orthorhombic Cd1 Cl3 F1 Rb2 [Immm]
functional: r²SCAN+rVV10
ΔEf: -2.2 eV per atom

orthorhombic Cu2 Mg1 S2 Se2 Si1 [Fmm2]
functional: r2SCAN
mean energy of the filled sulfur 3p states measured from the valence band edge: -4.24 eV

cubic Ir2 Ni1 Se4 [Fd-3m]
functional: r2SCAN
plasma energy ħω_p: 2.37 eV
vF,rms: 2.73 ×10⁵ m/s
resistivity–mean free path product (ρλ): 26.3 ×10⁻¹⁶ Ω m²

monoclinic Ag1 Au2 Ba8 Pd1 [P2/m]
functional: r2SCAN
electron occupation of the 5p subshell per barium atom: 6.0
occupied Ba 5p band centre relative to EF: -14.63 eV
electron occupation of the 4d subshell per palladium atom: 9.7
occupied Pd 4d band centre relative to EF: -2.98 eV
electron occupation of the 4d subshell per silver atom: 9.9
occupied Ag 4d band centre relative to EF: -5.23 eV

trigonal Cr1 F6 Mn1 Rb1 [P312]
functional: r²SCAN+U
shortest Cr–F distance: 1.92 Å
shortest Mn–F distance: 2.13 Å
shortest Rb–F distance: 2.81 Å

Ba4RhI5 [C2/m]
functional: r²SCAN+rVV10
rhodium electric field gradient (Vzz): -3.16 ×10²¹ V/m²
Rh quadrupolar asymmetry parameter ηQ: 0.53

triclinic C20H14F4O4 [P-1]
functional: r²SCAN+rVV10
single-crystal elastic constant C11: 13.1 GPa
single-crystal elastic constant C12: 9.2 GPa
single-crystal elastic constant C13: 11.1 GPa
single-crystal elastic constant C22: 66.6 GPa
single-crystal elastic constant C23: 19.9 GPa
single-crystal elastic constant C33: 16.2 GPa

rhombohedral In2 Ta3 Te6 [R32]
functional: r²SCAN+rVV10
calculated Eg (with SOC): 0.00 eV